First-principles data

- fluorine impurity at the Σ5 (210)[001] symmetric tilt boundary in fcc rhodium, 1.24 solute atoms/nm²: r2SCAN (remark: this method missed its lab check) min. E_seg, E(most stable segregation site) − E(most stable site in bulk Rh) -1.38 eV